At the HSE06 level, the tantalum–tin complex (TaHf–SnHf) in monoclinic HfO2 (total magnetization (μB): 0 for q = -1, 1 for q = -2, metastable minimum for q = -1) (remark: the host also self-traps holes; such energies were too low in their lab check) shows a vertical emission energy if radiative (hole capture at charge -2) of 4.08 eV.
At the HSE06 level, Ag on Hf's site in HfZrO4 [Pc] (net spin 1 μB at charge -2 and 0 μB at charge -3) (remark: such energies were too low in their lab check) shows a vertical emission energy if radiative (electron capture at charge -2) of 1.75 eV and a vertical photoionization energy (electron release from charge -3) of 3.89 eV.
At the DD-r2SCAN level, the hydrogen–titanium complex (H_{i}–Ti_{Si}) in β-Si3N4 (spin magnetic moments of 0 and 1 μB in charge states -1 and -2, respectively) (remark: such values missed their lab check) shows a vertical emission energy if radiative (electron capture at charge -1) of 1.15 eV, a vertical photoionization energy (electron release from charge -2) of 2.78 eV, a vertical emission energy if radiative (hole capture at charge -2) of 4.17 eV and a vertical photoionization energy (hole release from charge -1) of 5.80 eV.
According to r2SCAN, the titanium–beryllium complex (TiSi–BeSi) in 4H-SiC (hk configuration on Si sites, total magnetic moment 1 μ_B for q = -1 and 0 μ_B for q = -2) (remark: such energies were too low in their lab check) has a vertical emission energy if radiative (electron capture at charge -1) of 1.28 eV, a vertical photoionization energy (electron release from charge -2) of 2.09 eV, a vertical emission energy if radiative (hole capture at charge -2) of 0.52 eV and a vertical photoionization energy (hole release from charge -1) of 1.33 eV.
According to r2SCAN, a titanium vacancy (VTi) in rutile (TiO2) (spin magnetic moments of 1 and 0 μB in charge states -3 and -4, respectively) (remark: one charge is never the lowest (negative U); one charge would lose its carrier to a band; depends on the cell's size; such energies were too low in their lab check) has a vertical emission energy if radiative (electron capture at charge -3) of 1.37 eV.
According to DD-r2SCAN, the tellurium–sulfur complex (TeSi–SSi) in Si (spin magnetic moments of 1 and 0 μB in charge states +1 and 0, respectively) (remark: depends on the cell's size; such values missed their lab check) has a vertical emission energy if radiative (electron capture at charge +1) of 0.12 eV, a vertical photoionization energy (electron release from charge 0) of 0.14 eV, a vertical emission energy if radiative (hole capture at charge 0) of 1.01 eV and a vertical photoionization energy (hole release from charge +1) of 1.03 eV.
According to r2SCAN, Tc on Al's site in α-Al2O3 [R-3c] (net spin 2 μB at charge 0 and 1 μB at charge -1) (remark: such energies were too low in their lab check) has a vertical emission energy if radiative (electron capture at charge 0) of 1.32 eV, a vertical photoionization energy (electron release from charge -1) of 3.41 eV, a vertical emission energy if radiative (hole capture at charge -1) of 3.74 eV and a vertical photoionization energy (hole release from charge 0) of 5.83 eV.
According to HSE06, the hydrogen–vacancy complex (H_{i}–V_{Ga}) in β-Ga2O3 [C2/m, no. 12] (4-fold O-coordinated Ga site, mean distance 1.84 Å, total magnetic moment 2 μB for q = +2 and 1 μB for q = +1) (remark: the same atoms are lower as another defect; such energies were too low in their lab check) has a vertical emission energy if radiative (electron capture at charge +2) of 0.49 eV.